Computed values

Calculations on calcite-type InBO3 with HSE06@PBE yield a calculated minimum direct band gap of 4.769 eV.

With HSE06@PBE, we obtain for Ge2SiN4 in I-42d a calculated minimum direct band gap of 4.215 eV.

With DFT (PBEsol), we obtain for AlGaPAs in Pmc2_1, no. 26 (applied [001]–[010] shear of +3.6%) a calculated minimum direct band gap of 1.193 eV.

Calculations on In5BN6 in Cm, no. 8 with hybrid DFT (HSE06) yield a calculated minimum direct band gap of 0.732 eV.